the reaction SiH2Cl2* → SiHCl2* + H* on Si-terminated Mo3Si(110)
functional: harmonic transition-state theory on RPBE//rev-vdW-DF2
log10 of the forward rate constant in s⁻¹ (200 °C): 10.7
log10 of the forward rate constant in s⁻¹ (300 °C): 11.2
log10 of the forward rate constant in s⁻¹ (400 °C): 11.6
log10 of the reaction probability per collision from the gas (300 °C): -0.1

conversion of one MoO₂Br₂(g) with 3 CH₃CH₂OH(g) to Mo(s), releasing 3 CH₃CHO(g), 2 HBr(g) and 2 H₂O(g)
functional: r2SCAN+rVV10//rev-vdW-DF2
remark: this method missed its lab check, putting depositions too far uphill
electronic reaction energy: 3.55 eV
reaction free energy with each gas at 1 bar (200 °C): 1.01 eV
reaction free energy with each gas at 1 bar (300 °C): 0.57 eV
reaction free energy with each gas at 1 bar (400 °C): 0.14 eV

perovskite SrTiO3 with 1 Ba for Sr in 4 formula units, (111) film at 0% biaxial strain, space group Pm, pseudocubic axes a ≤ b ≤ c, single domain at 0 K and fixed strain
functional: r2SCAN+rVV10 with its own Born charges and ε∞
remark: this method missed its lab check; for one orientation of the dopants; the cell is polar, so this may be a frozen ferroelectric's response; omits the quantum motion that keeps real SrTiO3 non-polar
static permittivity along a: 254
static permittivity along b: 160
static permittivity along c: 160

a Ge dangling bond (backed by three Ge) near the interface of GeO2 on Ge(001), 0.9 Å into the Ge from interface 1, total charge 0, reaction: Ge-H + H′2 → Ge-H′ + HH′
functional: HISS + transition-state theory with a kT/h prefactor
remark: one path at one site in one model; not checked against measurements
log10 of the zero-point-corrected forward rate per second (at 125 °C): -25.8
log10 of the zero-point-corrected forward rate per second (at 400 °C): -9.8
log10 of the zero-point-corrected reverse rate per second (at 125 °C): -26.8
log10 of the zero-point-corrected reverse rate per second (at 400 °C): -10.3

MoF₆ on non-crystalline Al₂O₃ with 7.2 F per nm², molecularly adsorbed at 0.90 per nm²
functional: r2SCAN+rVV10
remark: not checked against measurements; one small patch, and a learned potential made the glass; the surface is metastable, as it has a lower form; at best metastable, as a reacted form is lower in r2SCAN+rVV10
adsorption energy (negative if bound): -0.77 eV

gas-phase reaction HfCp2Cl2 + Si(OH)(CH3)(OSiH3)2 → Hf(OSi(CH3)(OSiH3)2)Cp2Cl + HCl, second reactant: a molecular model of a silanol beside a methyl; surface modeled: a low-k organosilicate
functional: r2SCAN-D4//ωB97X-D3(BJ)
remark: not checked against measurements; the saddle lies below the separated products
activation enthalpy at 298 K (from separated reactants, singlet path): -13.1 kJ/mol

thermally activated (plasma-free) ALD of RhAl on RhAl(110) exposing both Al and Rh, half-cycles in the order Rh(CH₂CHCH₂)₃, Al(CH₃)₃, doses: 10 Pa for 2 s then 100 Pa for 10 s, with 5 s purges
functional: a mean-field microkinetic model on optB88-vdW//rev-vdW-DF2 (worse than guessing on published processes)
remark: this model missed its lab check; the model has no sink for the precursor's carbon, so any that stays limits growth; no growth of RhAl, with solid C favoured; that may be false, as this functional puts deposition too far uphill; not yet steady
net Al growth per cycle (300 °C): 0.075 atoms/nm²
net Rh growth per cycle (300 °C): 0.00 atoms/nm²
net Al growth per cycle (400 °C): 0.017 atoms/nm²
net Rh growth per cycle (400 °C): 0.00 atoms/nm²

adsorbed W(C₂H₅)F on W(110)
functional: rev-vdW-DF2
shortest bond from adsorbate W to surface W: 2.54 Å
shortest bond from adsorbate C to surface W: 2.42 Å
shortest bond from adsorbate H to surface W: 2.03 Å
W-C bond length within the adsorbate: 2.13 Å
longest C-H bond length within the adsorbate: 1.16 Å
C-C bond length within the adsorbate: 1.54 Å

amorphous oxide of Ga and Zn in the atomic ratio 2:1, O atom (bonded to 2 Ga and 2 Zn at 1.91 to 2.07 Å), sample 2, generated by quenching, no defect introduced
functional: r2SCAN with semicore states
remark: such values missed their lab check; a learned potential made the glass; the sign means little, as η is near 1
quadrupole coupling C_Q of ¹⁷O: 2.59 MHz

substitutional N at the O site in a-InGaZnO with In:Ga:Zn = 2:1:3, n-type limit (E_F at the CBM), references ½N₂ and ½O₂
functional: hybrid DFT (HSE06)
remark: a learned potential made the glass; not checked against measurements, and a related check on crystals missed; a single hole may be bound too weakly
standard deviation over sites of the formation energy (charge 0): 0.20 eV

amorphous multicomponent oxide with In, Ga and Zn cations in a mole ratio of 2:1:1, In atom (bonded to 6 O at 2.14 to 2.26 Å) (the lower in coupling of 2 such), sample 3, generated by quenching, no defect introduced
functional: DFT (r2SCAN)
remark: such values missed their lab check, which had only other elements; a learned potential made the glass
quadrupole coupling C_Q of ¹¹⁵In: -131 MHz
field-gradient asymmetry η: 0.88

orthorhombic Pca2_1 HfO₂ with La and Ti on 12.5% and 6.25% of the cation sites and compensating V_O on 3.12% of the O sites, zero external stress, one Hf₂₆La₄Ti₂O₆₂ SQS supercell, one domain, index 1 for the long axis and 3 for the polar axis, pointing along P relative to fluorite
functional: DFT (r2SCAN)
remark: not checked against measurements; the polar phase is strongly distorted; functionals disagree widely
piezoelectric constant d33,f of a clamped film (along c): -3.17 pm/V

the gas-phase dissociative ionization e⁻ + WOCl → WCl⁺ + O + 2 e⁻
functional: ωB97M-V//ωB97X-D3(BJ)
remark: not checked against measurements
thermochemical threshold energy at 0 K: 15.36 eV

ZnO (P63mc) with Zr on 6.25% of the Zn sites (2.6×10²¹ cm⁻³), periodic array of neutral dopants, at the undoped r2SCAN lattice, no spin-orbit coupling
functional: HSE06 on r2SCAN geometries
remark: not checked against measurements
shift of the valence band edge on doping (aligned at the host's cores): 0.007 eV
spectral weight kept by the valence band edge: 68 %
share of the valence band edge on Zr: 0.1 %
shift of the conduction band edge on doping (aligned at the host's cores): -0.520 eV
spectral weight kept by the conduction band edge: 94 %
share of the conduction band edge on Zr: 2.4 %

polar orthorhombic (Pca21) HfO₂ with Ce on 6.25% of the cation sites, zero external stress, single Hf₃₀Ce₂O₆₄ SQS cell, lowest-lying free (unconstrained) switching path found, 32-f.u. cell
functional: HSE06 on r2SCAN+rVV10 geometries
calculated band gap (at the transition state): 3.91 eV

bare CoSi₂(111) slab whose topmost trilayer is Si–Co–Si, surface Co atom (bonded to 7 Si, and to O of the adsorbate; 0.6 Å below the adsorbate-free surface's top heavy atom) beside reacted H2O2 (split into OH (on Si) and OH (on Co and Si)), areal coverage of 0.91 per square nanometer
functional: r2SCAN on r2SCAN+rVV10 geometries
remark: other products may be lower
Bader charge of Co (ground state): -0.84 e
Bader charge of Co (with the core hole, counting its charge): -0.59 e

Mo4P3 in Pnma
functional: rev-vdW-DF2
remark: not checked against measurements
harmonic enthalpy of formation at 298 K (from solid Mo and black phosphorus): -0.568 eV/atom

clean Cu(111), reaction [C2H5O]* + RuCp2 → C5H5* + [C2H5O]Ru(C5H5) (RuCp2 = bis(cyclopentadienyl)ruthenium) at a full inhibitor layer of ethanol (bound by EtOH → C2H5O* + ½ H2; 4.7 per nm²), less one molecule per cell,, surface cell area 1.48 nm²
functional: r2SCAN+rVV10
remark: not checked against measurements
reaction energy (from the separated reactants to the separated products): 2.06 eV

first transition state in the aqueous cleavage of the Si-N bond of Si(NH2)2(OH)-NHSiH3 (a cluster model of silicon nitride) by HF with HCl, 3 further explicit waters, etchant at 1 mol/L, its parts already together, associative path; at this point: Si-F forms
functional: ωB97M-V/SMD//B3LYP-D4
Si-N Wiberg bond order (bond to the leaving group): 0.87
intrinsic atomic orbital charge on the central Si: 1.86 e
intrinsic atomic orbital charge on the leaving N: -1.19 e
Si-F Wiberg bond order (forming bond): 0.07

a 5-atom Zn cluster on bare TiN(111), ending in Ti, lowest form found, unreacted with the surface
functional: DFT (PBEsol)
remark: the same calculation in r2SCAN+rVV10 missed its lab check; includes a change of the slab's own moment; a larger cell may hold a lower, longer shape; the program warned about an electronic state; the slab's magnetism may be an artefact
energy to detach one atom as an isolated adatom: 0.38 eV

Ir(111), with a quarter layer of O in fcc hollows (2×2), C atom (in CO; bonded to O, and to 3 Ir of the surface) of reacted Mo(CO)6 (split into C5MoO5 (on Ir and O) and CO (on Ir)), coverage 0.98 per nm²
functional: r2SCAN ΔSCF on r2SCAN+rVV10 geometries
remark: its lab check passed, but had no case like this; other products may be lower
core-level C 1s binding energy (from the Fermi level, calibrated to one measured line): 285.49 eV

the reaction HBr* → Br* + H* on Si-terminated TiSi(210) (axes b < c < a)
functional: optB88-vdW//rev-vdW-DF2
remark: not checked against measurements
reaction energy (each species adsorbed separately): -1.31 eV

pristine (010) facet of Pnma NiSi (smallest lattice constant b), surface Ni atom (bonded to 4 Si, and to Br of the adsorbate; 0.2 Å above the adsorbate-free surface's top heavy atom) beside reacted SiBr4 (split into Br3Si (on Ni and Si) and Br (on Si)), areal coverage of 0.89 per square nanometer
functional: r2SCAN ΔSCF on r2SCAN+rVV10 geometries
remark: its lab check passed, but had no case like this; the thin slab distorts; the surface is metastable, as it has a lower form; its calibration, in a metal, may not carry over; other products may be lower
core-level Ni 2p3/2 binding energy (from the Fermi level, calibrated to one measured line): 852.89 eV

Si dangling bond backed by two C and one N near the nitrided SiO₂/4H-SiC(11-20) interface, 0.6 Å into the 4H-SiC from interface 1, total charge 0, reaction: Si• + H2O → Si-OH + H
functional: LC-ωPBE
remark: one path at one site in one model; an end point may not be fully relaxed; more than one step, with one saddle converged; not checked against measurements
forward barrier: 0.92 eV
reverse barrier: 0.95 eV

gas-phase reaction BH2(NiPr2) → BH3 + iPrN=CMe2
functional: PBE0-D3(BJ)
remark: not checked against measurements; the saddle lies below the separated products
activation enthalpy at 298 K (one step): 181.3 kJ/mol
activation entropy at 298 K and 1 bar (one step): 4 J/(mol K)

single Si vacancy in the near-interface region of Si₄O₅N₂ on (001)-oriented Si, 4-fold Si-coordinated site in Si, 1.8 Å away from interface 2, E_F = E_V(Si), μ from elemental Si
functional: hybrid DFT (HSE06)
remark: one site in one model; includes a wider rearrangement of the stack; not checked against measurements
formation energy (charge 0): 3.26 eV

an O vacancy in amorphous In-Ga-Zn oxide (In:Ga:Zn = 2:1:2), mean over samples
functional: DD-PBE0 + transition-state theory with r2SCAN prefactors
remark: a learned potential made the glass; not checked against measurements
log10 of the defect's diffusivity in cm²/s (charge +2, at 100 °C): -20.8
log10 of the defect's diffusivity in cm²/s (charge +2, at 200 °C): -16.8
log10 of the defect's diffusivity in cm²/s (charge +2, at 300 °C): -14.1
log10 of the defect's diffusivity in cm²/s (charge +2, at 400 °C): -12.3

magnesium-doped wurtzite ZnO (66.7% of cation sites), ε = -1% (biaxial), (0001) film, Mg₃₂Zn₁₆O₄₈ SQS supercell, collective wurtzite-to-wurtzite inversion via the layered-hexagonal geometry
functional: DFT (r2SCAN)
remark: not checked against measurements
switching barrier: 206.9 meV per formula unit
energy of the reversed state relative to the start, with the dopants left in place: -0.2 meV per formula unit

4H-SiC(0001), with one OH on each top Si atom, ordered monolayer of the silanetriol C12H28O3Si (O-H* + R-Si(OH)3 → O-Si(OH)2R* + H2O, R = dodecyl), coverage 3.49 molecules nm⁻², 2 per surface cell
functional: BEEF-vdW on rev-vdW-DF2 geometries
remark: not checked against measurements; on the hexagonally stacked one of this polytype's two terraces; the silanes aren't cross-linked
reaction energy per molecule (from the uncoated surface and the gas, negative if favourable): -0.79 eV

a-SiO₂ (4.1 OH/nm²), surface O atom (bonded to H and Si, and to B of the adsorbate; donating an H bond to O; 0.2 Å below the adsorbate-free surface's top heavy atom) beside intact adsorbed BCl3, areal coverage of 0.69 per square nanometer
functional: r2SCAN ΔSCF on r2SCAN+rVV10 geometries
remark: its lab check passed, but had no case like this; one small patch, and a learned potential made the glass; the surface is metastable, as it has a lower form
core-level O 1s binding energy (from the vacuum level of the adsorbate-free surface, calibrated to one measured line): 539.69 eV
core-level O 1s binding-energy shift (relative to the substrate's own line): 1.48 eV
initial-state part of the O 1s shift (relative to the substrate's own line): 1.44 eV
final-state (screening) part of the O 1s shift (relative to the substrate's own line): 0.04 eV

diamond cubic silicon in No. 227, substitutional Mn dopant, charge -2, spin 5/2, about Td symmetry, nucleus: Si with 4 Si at 2.34 to 2.36 Å, 5.96 Å from the atom with the most spin, mean of 12 alike
functional: r2SCAN on HSE06 geometries
remark: the isotropic part lacks core polarization
isotropic ²⁹Si hyperfine coupling a: -3.83 MHz
axial ²⁹Si hyperfine coupling b (A∥ = a + 2b): -0.34 MHz

the gas-phase reaction MoOF4 + Si(OH)(OSiH3)3 → Mo(OSi(OSiH3)3)(OH)F4, second reactant: a molecular model of a lone silanol; surface modeled: silica
functional: transition-state theory with Eckart tunneling on PW6B95-D3(BJ)//ωB97X-D3(BJ) (ωB97X-V for some structures)
remark: not checked against measurements
log10 of the rate constant in cm³ molecule⁻¹ s⁻¹ (100 °C, high-pressure limit): -26.9
log10 of the rate constant in cm³ molecule⁻¹ s⁻¹ (200 °C, high-pressure limit): -24.8
log10 of the rate constant in cm³ molecule⁻¹ s⁻¹ (300 °C, high-pressure limit): -23.3
log10 of the rate constant in cm³ molecule⁻¹ s⁻¹ (400 °C, high-pressure limit): -22.3